First-principles data

amorphous Ga-Zn mixed oxide with a molar Ga-to-Zn ratio of 1:1, O atom (of a hydroxyl; neighbours Zn at 1.94 Å (which has 4 O), Zn at 2.08 Å (4 O), Zn at 2.20 Å (4 O); H at 0.968 Å; 0.97 Å from the defect) at interstitial H (charge +1; as a hydroxyl; nearest metals Zn at 2.3 Å, Zn at 2.4 Å, Zn at 2.4 Å, Zn at 2.6 Å and Ga at 3.6 Å); LAK with a full core hole on r²SCAN geometries (remark: such values missed their lab check; a learned potential made the glass); shift of the onset of the O K-edge absorption (relative to the same atom without the defect) 1.54 eV; shift of the centroid of the O K-edge absorption (relative to the same atom without the defect) 0.90 eV
amorphous In-Ga mixed oxide with a molar In-to-Ga ratio of 1:5, O atom (neighbours Ga at 1.85 Å (which has 5 O), Ga at 1.88 Å (5 O), Ga at 1.94 Å (4 O); 2.62 Å from the defect) at an O vacancy (charge 0; the missing O was bonded to 3 Ga; nearest metals Ga at 1.5 Å, Ga at 1.6 Å, Ga at 2.1 Å, Ga at 3.3 Å and Ga at 3.4 Å); r²SCAN with a full core hole (remark: such values missed their lab check; a learned potential made the glass); shift of the onset of the O K-edge absorption (relative to the same atom without the defect) -0.32 eV; shift of the centroid of the O K-edge absorption (relative to the same atom without the defect) 0.11 eV
amorphous InGaZnO₄ cooled from the melt at 270 K/ps, O atom (neighbours Ga at 1.86 Å (which has 4 O), Zn at 2.05 Å (5 O), Ga at 2.06 Å (3 O), In at 2.36 Å (5 O); 2.63 Å from the defect) at an O vacancy (charge 0; the missing O was bonded to 2 In, 1 Ga and 1 Zn; nearest metals Ga at 1.5 Å, Zn at 2.2 Å, In at 2.3 Å, In at 2.8 Å and Ga at 3.3 Å); r²SCAN with half a core hole (remark: such values missed their lab check; a learned potential made the glass); shift of the onset of the O K-edge absorption (relative to the same atom without the defect) -0.24 eV; shift of the centroid of the O K-edge absorption (relative to the same atom without the defect) -0.39 eV
amorphous 1:3:2 indium-gallium-zinc oxide, O atom (of a hydroxyl; neighbours Ga at 1.88 Å (which has 4 O), In at 2.14 Å (5 O); H at 1.007 Å; 1.01 Å from the defect) at interstitial H (charge +1; as a hydroxyl; nearest metals Ga at 2.4 Å, In at 2.7 Å, In at 2.7 Å, Ga at 3.0 Å and Zn at 3.3 Å); LAK with a full core hole on r²SCAN geometries (remark: such values missed their lab check; a learned potential made the glass); shift of the onset of the O K-edge absorption (relative to the same atom without the defect) 1.88 eV; shift of the centroid of the O K-edge absorption (relative to the same atom without the defect) 1.17 eV
amorphous Ga-Zn mixed oxide with a molar Ga-to-Zn ratio of 2:1, O atom (neighbours Ga at 1.82 Å (which has 4 O), Ga at 1.91 Å (4 O), Ga at 1.92 Å (4 O); 1.72 Å from the defect) at an O vacancy (charge +2; the missing O was bonded to 2 Ga and 1 Zn; nearest metals Ga at 1.8 Å, Zn at 2.3 Å, Ga at 2.4 Å, Ga at 3.1 Å and Ga at 3.1 Å); LAK with a full core hole on r²SCAN geometries (remark: such values missed their lab check; a learned potential made the glass); shift of the onset of the O K-edge absorption (relative to the same atom without the defect) 0.27 eV; shift of the centroid of the O K-edge absorption (relative to the same atom without the defect) 0.04 eV
amorphous Ga-Zn mixed oxide with a molar Ga-to-Zn ratio of 1:2, O atom (neighbours Ga at 1.85 Å (which has 4 O), Ga at 1.90 Å (4 O), Zn at 1.94 Å (4 O); 2.88 Å from the defect) at an O vacancy (charge +2; the missing O was bonded to 1 Ga and 3 Zn; nearest metals Zn at 2.1 Å, Ga at 2.3 Å, Zn at 2.5 Å, Zn at 2.7 Å and Zn at 2.9 Å); r²SCAN with a full core hole (remark: such values missed their lab check; a learned potential made the glass; includes a lasting rearrangement of the glass); shift of the onset of the O K-edge absorption (relative to the same atom without the defect) 0.14 eV; shift of the centroid of the O K-edge absorption (relative to the same atom without the defect) -0.14 eV
amorphous In2O3, O atom (neighbours In at 2.11 Å (which has 5 O), In at 2.18 Å (5 O), In at 2.27 Å (6 O), In at 2.27 Å (6 O); 2.71 Å from the defect) at an O vacancy (charge 0; the missing O was bonded to 4 In; nearest metals In at 2.0 Å, In at 2.1 Å, In at 2.3 Å, In at 2.8 Å and In at 3.4 Å); LAK with a full core hole on r²SCAN geometries (remark: such values missed their lab check; a learned potential made the glass; the structure isn't a minimum in HSE06; it may ionize in a larger cell); shift of the onset of the O K-edge absorption (relative to the same atom without the defect) -0.67 eV; shift of the centroid of the O K-edge absorption (relative to the same atom without the defect) -0.31 eV
amorphous Ga-Zn mixed oxide with a molar Ga-to-Zn ratio of 1:5, O atom (of a hydroxyl; neighbours Zn at 2.01 Å (which has 4 O), Zn at 2.05 Å (4 O), Zn at 2.16 Å (4 O); H at 1.002 Å; 1.0 Å from the defect) at interstitial H (charge +1; as a hydroxyl; nearest metals Zn at 2.3 Å, Zn at 2.3 Å, Zn at 2.4 Å, Zn at 2.6 Å and Zn at 2.9 Å); LAK with a full core hole on r²SCAN geometries (remark: such values missed their lab check; a learned potential made the glass); shift of the onset of the O K-edge absorption (relative to the same atom without the defect) 1.78 eV; shift of the centroid of the O K-edge absorption (relative to the same atom without the defect) 1.12 eV
amorphous 10:1:1 indium-gallium-zinc oxide, O atom (of those within 4 Å) whose 1s level changes most at an O vacancy (charge +2); LAK with a full core hole on r²SCAN geometries (remark: such values missed their lab check; a learned potential made the glass; some sites aren't minima in HSE06; some sites include a lasting rearrangement of the glass); shift of the onset of the O K-edge absorption (relative to the same atom without the defect, highest of 33 sites) 0.37 eV; scatter (1σ) of the shift of the onset of the O K-edge absorption (over 33 sites) 0.38 eV; shift of the onset of the O K-edge absorption (relative to the same atom without the defect, mean over the 3 sites where it's bonded to 2 In, 1 Ga and 1 Zn) -0.17 eV; shift of the onset of the O K-edge absorption (relative to the same atom without the defect, mean over the 6 sites where it's bonded to 3 In) -0.30 eV; shift of the onset of the O K-edge absorption (relative to the same atom without the defect, mean over the 8 sites where it's bonded to 3 In and 1 Zn) -0.21 eV; shift of the onset of the O K-edge absorption (relative to the same atom without the defect, mean over the 10 sites where it's bonded to 4 In) -0.13 eV
amorphous In-Ga-Zn oxide (In:Ga:Zn = 4:1:1), O atom (neighbours Zn at 1.97 Å (which has 5 O), Ga at 1.97 Å (4 O), In at 2.19 Å (3 O), In at 2.22 Å (6 O); 3.6 Å from the defect) at an O vacancy (charge 0; the missing O was bonded to 3 In; nearest metals In at 1.5 Å, In at 2.3 Å, In at 2.8 Å, In at 3.8 Å and In at 3.9 Å); LAK with a full core hole on r²SCAN geometries (remark: such values missed their lab check; a learned potential made the glass; includes a lasting rearrangement of the glass); shift of the onset of the O K-edge absorption (relative to the same atom without the defect) 0.54 eV; shift of the centroid of the O K-edge absorption (relative to the same atom without the defect) 0.17 eV
amorphous 5:1:6 indium-gallium-zinc oxide, O atom (of a hydroxyl; neighbours Zn at 2.04 Å (which has 4 O), Zn at 2.22 Å (5 O), In at 2.52 Å (6 O); H at 0.970 Å; 0.97 Å from the defect) at interstitial H (charge +1; as a hydroxyl; nearest metals Zn at 2.4 Å, Ga at 2.6 Å, Zn at 2.6 Å, Zn at 2.7 Å and In at 2.8 Å); r²SCAN with half a core hole (remark: such values missed their lab check; a learned potential made the glass); shift of the onset of the O K-edge absorption (relative to the same atom without the defect) 2.30 eV; shift of the centroid of the O K-edge absorption (relative to the same atom without the defect) 1.24 eV
amorphous In-Zn mixed oxide with a molar In-to-Zn ratio of 2:1, O atom (neighbours Zn at 1.97 Å (which has 4 O), In at 2.20 Å (5 O), In at 2.27 Å (7 O), In at 2.37 Å (6 O); 2.76 Å from the defect) at an O vacancy (charge +2; the missing O was bonded to 3 In; nearest metals In at 2.1 Å, In at 2.6 Å, In at 3.4 Å, In at 3.5 Å and In at 3.5 Å); r²SCAN with a full core hole (remark: such values missed their lab check; a learned potential made the glass); shift of the onset of the O K-edge absorption (relative to the same atom without the defect) -0.33 eV; shift of the centroid of the O K-edge absorption (relative to the same atom without the defect) -0.07 eV